With DFT-PBEsol, we obtain for In2SSe2 (space group No. 44) (remark: doubtful) a hole conductivity effective mass (directional harmonic mean) of 1.112 m_e. With r2SCAN+D3(BJ), we obtain for Sr2SCl2 (space group No. 166) (remark: doubtful) a hole conductivity effective mass (directional harmonic mean) of 1.283 m_e. Calculations on Ca4N2HBr (space group No. 166) with r2SCAN+SOC (remark: doubtful) yield a hole conductivity effective mass (directional harmonic mean) of 2.913 m_e. Calculations on BiSbF6 (space group Amm2) with DFT-PBEsol (remark: doubtful) yield a hole conductivity effective mass (directional harmonic mean) of 2.343 m_e. Calculations on Cs2MgI3Cl (space group No. 71) with DFT-r2SCAN (remark: doubtful) yield a hole conductivity effective mass (directional harmonic mean) of 4.234 m_e. With rVV10, we obtain for Al2SeSCl2 (space group No. 2) a hole conductivity effective mass (directional harmonic mean) of 1.224 m_e, a Voigt–Reuss–Hill shear modulus of 10.44 GPa, an isotropic Young's modulus in the Voigt–Reuss–Hill (VRH) scheme of 26.59 GPa, a highest phonon frequency at q = 0 for the cell used in the calculation of 537.6 cm⁻¹, an enthalpy of mixing ΔH_mix from the C2/m end members AlSCl and AlSeCl of 0.952 meV/atom and a ν (Hill average) of 0.273. With DFT-r2SCAN, we obtain for HIrS2 (space group P3m1) a hole conductivity effective mass (directional harmonic mean) of 0.842 m_e. Calculations on MgGeN2 (space group No. 160) with DFT-PBEsol (remark: doubtful: the gap is so narrow that the bands may be inverted) yield a hole conductivity effective mass (directional harmonic mean) of 0.292 m_e.